CrVO4-type InPO4 [Cmcm], Tl substituting for In, 1 in 6 | DD-PBE0 | calculated largest eigenvalue gap in the neighborhood of the Fermi level: 5.389 eV | calculated ε(lowest unoccupied) − ε(highest occupied): 5.389 eV [expt.: undoped InPO4 (orthorhombic, Cmcm): band gap 4.5 eV]
Ca2Ir4ZnSi3 [P-4m2, No. 115], Al at the Si position (4-fold site), substituted fraction x = 1/9 | PBEsol | ΔE_sub: 0.09 eV